Calculated properties

ZrAgSn (space group P63mc, #186); AM05; V/N: 20.1 Å^3/atom